Calculated properties

Q: What does GGA-PBEsol give for NiGeF₄ (#15) (under an applied pressure of 3 GPa) (remark: doubtful)?
A: The hole effective mass (harmonic mean over directions) is 3.892 m0.

Task: estimate the r2SCAN+D3(BJ)+SOC result for C7BrF4N (Pna21) (at 1 GPa).
Answer: hole effective mass (harmonic mean over directions) 2.381 m0

Q: What does GGA-PBEsol give for RbTlSc₂Se₄ (#187)?
A: The hole effective mass (harmonic mean over directions) is 0.468 m0, the modulus of rigidity (Hill average) is 26.93 GPa, the Hill-averaged Young's modulus is 67.66 GPa, the elastic modulus C11 is 78.29 GPa and the elastic modulus C12 is 28.02 GPa.

Q: What does r²SCAN give for Cs₂CdClI₃ (#71) (remark: doubtful)?
A: The hole effective mass (harmonic mean over directions) is 1.473 m0.

Task: estimate the HSE result for CsIBr (Cm) (remark: doubtful).
Answer: hole effective mass (harmonic mean over directions) 0.382 m0

Task: estimate the r2SCAN+D3(BJ) result for C₃H₅N₉ (#2) (+3% (001) biaxial strain) (remark: doubtful: the cell isn't fully relaxed).
Answer: hole effective mass (harmonic mean over directions) 5.560 m0, E_strained − E_unstrained 2.063 meV per atom and average in-plane normal stress (+ tensile, − compressive) 0.945 GPa

Q: What does HSE give for KAsS₃ (#71) (remark: doubtful)?
A: The hole effective mass (harmonic mean over directions) is 1.085 m0.

Q: What does r2SCAN+rVV10 give for Sc2S2Te (I4/mmm)?
A: The hole effective mass (harmonic mean over directions) is 0.417 m0.

Q: What does DFT-LDA give for ScAlO₃ (#11) (remark: doubtful)?
A: The hole effective mass (harmonic mean over directions) is 2.240 m0.

Q: What does PBEsol+D3(BJ) give for ordered Sr₀.₅Ca₀.₅S₂ (#12)?
A: The hole effective mass (harmonic mean over directions) is 0.532 m0.

Task: estimate the r2SCAN+D3(BJ) result for CH₃BCl₅NSi (#11).
Answer: hole effective mass (harmonic mean over directions) 3.037 m0

Task: estimate the revTPSS result for BaPbScNbO6 (R3) (remark: doubtful).
Answer: hole effective mass (harmonic mean over directions) 2.668 m0

Q: What does r²SCAN give for Mg₂SiO₄ (#164)?
A: The hole effective mass (harmonic mean over directions) is 3.384 m0.

Task: estimate the rev-vdW-DF2 result for AsS (#15) (under an applied pressure of 3 GPa).
Answer: hole effective mass (harmonic mean over directions) 0.589 m0

Task: estimate the r2SCAN+D3(BJ)-ATM result for C₂₈H₁₆N₂ (#15) (applied [010]–[001] shear of +1.2%) (remark: doubtful).
Answer: hole effective mass (harmonic mean over directions) 5.115 m0

Task: estimate the r²SCAN result for ScNbO4 (P-4m2).
Answer: hole effective mass (harmonic mean over directions) 1.300 m0